Simulation summary

Formula	System	Theory	Remark	Result
methylated amorphous SiO2 with 2.8 × 10¹⁴ Si-CH3/cm² and 1.4 × 10¹⁴ OH/cm² (SiOCH model)	bis(hexafluoroacetylacetonato)copper adsorbed, supercell area of 2.90 nm²	transition-state theory on HSE06-D3(BJ)//r2SCAN+rVV10	not checked against measurements; one patch of a glass that a learned potential made; the slab may have a lower form	Arrhenius activation energy of molecular desorption (250 °C) 1.05 eV; log10 of the rate constant of molecular desorption in s⁻¹ (150 °C) 6.3; log10 of the rate constant of molecular desorption in s⁻¹ (250 °C) 8.7; log10 of the rate constant of molecular desorption in s⁻¹ (350 °C) 10.3; log10 of the rate constant of molecular desorption in s⁻¹ (450 °C) 11.5
native oxide of molybdenum, modeled as amorphous MoO3 with 4.1 OH per nm²	HfCl4 adsorbed on a full inhibitor layer of bis(dimethylamino)dimethylsilane (bound by SiMe2(NMe2)2 + H* → SiC4H12N* + C2H7N; 2.0 per nm²), less one molecule per cell,, supercell area of 1.46 nm²	transition-state theory on r2SCAN+rVV10	not checked against measurements; one patch of a glass that a learned potential made; with estimated vibrations	Arrhenius activation energy of molecular desorption (250 °C) 1.20 eV; log10 of the prefactor of molecular desorption in s⁻¹ (250 °C) 17.8; log10 of the rate constant of molecular desorption in s⁻¹ (150 °C) 3.5; log10 of the rate constant of molecular desorption in s⁻¹ (250 °C) 6.2; log10 of the rate constant of molecular desorption in s⁻¹ (350 °C) 8.1
bare TiN(100)	ZrCl4 adsorbed on a full inhibitor layer of aniline (bound by aniline → C6H6N* + ½ H2; 4.5 per nm²), less one molecule per cell,, 1.78 nm² cell	transition-state theory on optB88-vdW//r2SCAN+rVV10	not checked against measurements; its electronic state is in doubt; with estimated vibrations	Arrhenius activation energy of molecular desorption (250 °C) 1.39 eV; log10 of the rate constant of molecular desorption in s⁻¹ (150 °C) 1.7; log10 of the rate constant of molecular desorption in s⁻¹ (250 °C) 4.9; log10 of the rate constant of molecular desorption in s⁻¹ (350 °C) 7.0
a-HfO2 slab with 6.7 surface OH per nm²	HfCl4 adsorbed on a full inhibitor layer of dichlorodimethylsilane (bound by SiMe2Cl2 + H* → SiC2H6Cl* + HCl; 3.3 per nm²), supercell area of 1.19 nm²	transition-state theory on rev-vdW-DF2//r2SCAN+rVV10	not checked against measurements; one patch of a glass that a learned potential made; with estimated vibrations	Arrhenius activation energy of molecular desorption (250 °C) 0.55 eV; log10 of the rate constant of molecular desorption in s⁻¹ (150 °C) 11.7; log10 of the rate constant of molecular desorption in s⁻¹ (250 °C) 12.9
bare tungsten(110)	MoCl5 adsorbed on a full inhibitor layer of butanethiol (bound by BuSH → C4H9S* + ½ H2; 6.1 per nm²), less one molecule per cell,, supercell area of 1.48 nm²	transition-state theory on optB88-vdW//r2SCAN+rVV10	not checked against measurements; it binds more strongly between the inhibitors; the adsorbed precursor is ionized, so this holds only at about one per cell; the reference layer relaxed to a lower form; with estimated vibrations	Arrhenius activation energy of molecular desorption (400 °C) 1.91 eV; log10 of the rate constant of molecular desorption in s⁻¹ (250 °C) -1.6; log10 of the rate constant of molecular desorption in s⁻¹ (400 °C) 2.6; log10 of the rate constant of molecular desorption in s⁻¹ (550 °C) 5.1
amorphous WO3 with an OH density of 4.1 nm⁻², as a model of native W oxide	tetrakis(dimethylamido)hafnium adsorbed on a full inhibitor layer of butylphosphonic acid (bound by BuPO3H2 + OH* → PC4H10O3* + H2O; 1.4 per nm²), supercell area of 1.46 nm²	transition-state theory on r2SCAN+rVV10	not checked against measurements; one patch of a glass that a learned potential made; with estimated vibrations	Arrhenius activation energy of molecular desorption (250 °C) 1.19 eV; log10 of the prefactor of molecular desorption in s⁻¹ (250 °C) 22.6; log10 of the rate constant of molecular desorption in s⁻¹ (150 °C) 8.4; log10 of the rate constant of molecular desorption in s⁻¹ (250 °C) 11.1; log10 of the rate constant of molecular desorption in s⁻¹ (350 °C) 13.0
bare C54-TiSi2(001)	H2O adsorbed on a full inhibitor layer of aniline (bound by aniline → C6H6N* + H*; 4.5 per nm²), 1.57 nm² cell	transition-state theory on rev-vdW-DF2//r2SCAN+rVV10	r2SCAN+rVV10 missed its lab check on layers' densities and losses; the slab has a lower form	Arrhenius activation energy of molecular desorption (250 °C) 0.64 eV; log10 of the rate constant of molecular desorption in s⁻¹ (150 °C) 8.7; log10 of the rate constant of molecular desorption in s⁻¹ (250 °C) 10.2; log10 of the rate constant of molecular desorption in s⁻¹ (350 °C) 11.2; log10 of the rate constant of molecular desorption in s⁻¹ (450 °C) 11.8
clean tungsten-terminated WC(0001)	HfCl4 adsorbed on a full inhibitor layer of aniline (bound by aniline → C6H6N* + ½ H2; 3.4 per nm²), less one molecule per cell,, supercell area of 0.88 nm²	transition-state theory on r2SCAN+rVV10	not checked against measurements; the layer has a lower form; with estimated vibrations	Arrhenius activation energy of molecular desorption (250 °C) 1.86 eV; log10 of the prefactor of molecular desorption in s⁻¹ (250 °C) 17.5; log10 of the rate constant of molecular desorption in s⁻¹ (150 °C) -4.6; log10 of the rate constant of molecular desorption in s⁻¹ (250 °C) -0.3; log10 of the rate constant of molecular desorption in s⁻¹ (350 °C) 2.5
bare cubic TaN(100), distorted	MoO2Cl2 adsorbed on a full inhibitor layer of aniline (bound by aniline → C6H6N* + ½ H2; 3.9 per nm²), less one molecule per cell,, 1.54 nm² cell	transition-state theory on rev-vdW-DF2//r2SCAN+rVV10	not checked against measurements; its electronic state is in doubt; the ideal slab's distortion is peculiar to this cell; with estimated vibrations	Arrhenius activation energy of molecular desorption (400 °C) 5.06 eV; log10 of the rate constant of molecular desorption in s⁻¹ (250 °C) -29.0; log10 of the rate constant of molecular desorption in s⁻¹ (400 °C) -18.1; log10 of the rate constant of molecular desorption in s⁻¹ (550 °C) -11.2
bare Rh(111)	(dimethylamino)trimethylsilane adsorbed, 0.99 nm² cell	transition-state theory on optB88-vdW//r2SCAN+rVV10	not checked against measurements; its electronic state is in doubt; r2SCAN+rVV10's magnetism here may be an artefact	Arrhenius activation energy of molecular desorption (250 °C) 1.22 eV; log10 of the rate constant of molecular desorption in s⁻¹ (150 °C) 4.3; log10 of the rate constant of molecular desorption in s⁻¹ (250 °C) 7.1; log10 of the rate constant of molecular desorption in s⁻¹ (350 °C) 9.0; log10 of the rate constant of molecular desorption in s⁻¹ (450 °C) 10.3
2×1 reconstruction of the Si0.5Ge0.5 (100) surface terminated with one hydrogen per dimerized atom	MoF6 adsorbed, supercell area of 1.22 nm²	transition-state theory on optB88-vdW//r2SCAN+rVV10	not checked against measurements; an electron probably moves on adsorption; one random arrangement of the alloy	Arrhenius activation energy of molecular desorption (250 °C) 0.67 eV; log10 of the rate constant of molecular desorption in s⁻¹ (150 °C) 6.9; log10 of the rate constant of molecular desorption in s⁻¹ (250 °C) 8.4; log10 of the rate constant of molecular desorption in s⁻¹ (350 °C) 9.4; log10 of the rate constant of molecular desorption in s⁻¹ (450 °C) 10.1
Si(100)-2×1:H, with a single H on every dimer atom	bis(cyclopentadienyl)nickel adsorbed, supercell area of 1.18 nm²	transition-state theory on rev-vdW-DF2//r2SCAN+rVV10	not checked against measurements	Arrhenius activation energy of molecular desorption (250 °C) 0.37 eV; log10 of the rate constant of molecular desorption in s⁻¹ (150 °C) 11.6; log10 of the rate constant of molecular desorption in s⁻¹ (250 °C) 12.5; log10 of the rate constant of molecular desorption in s⁻¹ (350 °C) 13.0
bare Pt(111)	(1,3-cyclohexadiene)(p-cymene)ruthenium adsorbed, 1.07 nm² cell	transition-state theory on rev-vdW-DF2//r2SCAN+rVV10	this method missed its lab check on desorption; crowded by its periodic images; its electronic state is in doubt; the adsorbed molecule has a nearly broken bond	Arrhenius activation energy of molecular desorption (250 °C) 2.74 eV; log10 of the rate constant of molecular desorption in s⁻¹ (150 °C) -12.2; log10 of the rate constant of molecular desorption in s⁻¹ (250 °C) -6.0; log10 of the rate constant of molecular desorption in s⁻¹ (350 °C) -1.7; log10 of the rate constant of molecular desorption in s⁻¹ (450 °C) 1.3
bare copper(111)	Mo(C6H6)2 adsorbed, supercell area of 0.88 nm²	transition-state theory on r2SCAN+rVV10	a structure isn't fully relaxed	Arrhenius activation energy of molecular desorption (250 °C) 0.98 eV; log10 of the prefactor of molecular desorption in s⁻¹ (250 °C) 16.0; log10 of the rate constant of molecular desorption in s⁻¹ (150 °C) 4.3; log10 of the rate constant of molecular desorption in s⁻¹ (250 °C) 6.6; log10 of the rate constant of molecular desorption in s⁻¹ (350 °C) 8.1; log10 of the rate constant of molecular desorption in s⁻¹ (450 °C) 9.1
Ru(0001) slab carrying a complete H adlayer in the fcc hollows	tricarbonyl(2,3-dimethylbutadiene)ruthenium adsorbed, supercell area of 1.01 nm²	transition-state theory on r2SCAN+rVV10	not checked against measurements; another reaction may be faster	Arrhenius activation energy of molecular desorption (250 °C) 0.59 eV; log10 of the prefactor of molecular desorption in s⁻¹ (250 °C) 17.4; log10 of the rate constant of molecular desorption in s⁻¹ (150 °C) 10.4; log10 of the rate constant of molecular desorption in s⁻¹ (250 °C) 11.7; log10 of the rate constant of molecular desorption in s⁻¹ (350 °C) 12.6
wurtzite CoO(0001) with 5.7 bridging OH per nm² (a model of native cobalt oxide)	(1-ethyl-1,4-cyclohexadiene)(ethylbenzene)ruthenium adsorbed, supercell area of 1.40 nm²	transition-state theory on optB88-vdW//r2SCAN+rVV10	not checked against measurements; crowded by its periodic images; this method nearly closes the oxide's gap	Arrhenius activation energy of molecular desorption (250 °C) 1.06 eV; log10 of the rate constant of molecular desorption in s⁻¹ (150 °C) 5.8; log10 of the rate constant of molecular desorption in s⁻¹ (250 °C) 8.2; log10 of the rate constant of molecular desorption in s⁻¹ (350 °C) 9.9; log10 of the rate constant of molecular desorption in s⁻¹ (450 °C) 11.0
a-Si3N4 with 4.3 NH2/nm² and 4.3 NH/nm²	bis(1-dimethylamino-2-propoxo)nickel adsorbed, supercell area of 2.33 nm²	transition-state theory on optB88-vdW//r2SCAN+rVV10	not checked against measurements; a lower, reacted state exists; one patch of a glass that a learned potential made; the slab has a lower form	Arrhenius activation energy of molecular desorption (250 °C) 1.28 eV; log10 of the rate constant of molecular desorption in s⁻¹ (150 °C) 3.5; log10 of the rate constant of molecular desorption in s⁻¹ (250 °C) 6.4; log10 of the rate constant of molecular desorption in s⁻¹ (350 °C) 8.4; log10 of the rate constant of molecular desorption in s⁻¹ (450 °C) 9.8
bare NiAl(110)	tetrakis(tert-butoxo)hafnium adsorbed, 0.92 nm² cell	transition-state theory on optB88-vdW//r2SCAN+rVV10	not checked against measurements; crowded by its periodic images	Arrhenius activation energy of molecular desorption (250 °C) 1.98 eV; log10 of the rate constant of molecular desorption in s⁻¹ (150 °C) 0.5; log10 of the rate constant of molecular desorption in s⁻¹ (250 °C) 5.1; log10 of the rate constant of molecular desorption in s⁻¹ (350 °C) 8.1; log10 of the rate constant of molecular desorption in s⁻¹ (450 °C) 10.3
bare Ge(100), with buckled dimers (p(2×2))	Si3H8 adsorbed, 1.28 nm² cell	transition-state theory on HSE06-D3(BJ)//r2SCAN+rVV10	not checked against measurements	Arrhenius activation energy of molecular desorption (250 °C) 1.04 eV; log10 of the rate constant of molecular desorption in s⁻¹ (150 °C) 5.9; log10 of the rate constant of molecular desorption in s⁻¹ (250 °C) 8.3; log10 of the rate constant of molecular desorption in s⁻¹ (350 °C) 9.9; log10 of the rate constant of molecular desorption in s⁻¹ (450 °C) 11.0